Calculated properties

1. Ag₆S₂F₃ (P1̄): r2SCAN states at the Fermi level 0.35 per eV per atom
2. VPd₉Sb₂ (P4/mmm): r2SCAN mean Bader charge (V) 1.26 e, mean Bader charge (Pd) -0.28 e, mean Bader charge (Sb) 0.62 e
3. YbTcIrSi₂ (I4̄m2): r2SCAN formation energy -0.88 eV per atom
4. magnesium amidoborane monoammoniate (P2₁/c): r²SCAN+rVV10 shifted to the HSE06 gap onset of direct absorption at 1 per μm 6.73 eV, calculated onset above band gap 0.14 eV, onset of direct absorption at 10 per μm 7.66 eV, direct absorption at 589 nm 0.00 per μm, efficiency of an ideal solar cell 0.5 μm thick by direct absorption 0.0 %